Calculated properties

A Ga atom (neighbours O at 1.83, 1.86, 1.88 and 1.95 Å; nearest metal Ga at 2.96 Å; 2.15 Å from the defect) at an O vacancy (charge +2; the missing O was bonded to 1 In, 2 Ga and 1 Zn; nearest metals Ga at 2.1 Å, In at 2.2 Å, Ga at 2.3 Å, Zn at 2.4 Å and Ga at 3.6 Å) in a-InGaZnO$_{4}$ (cooling rate 270 K/ps) was studied in LAK ΔSCF on r2SCAN geometries (remark: not checked against measurements; a learned potential made the glass; without the cell's charged background, about 0.2 eV higher per unit of positive charge), where its core-level Ga 2p binding-energy shift (relative to its element's mean in the defect-free film) equals 0.92 eV.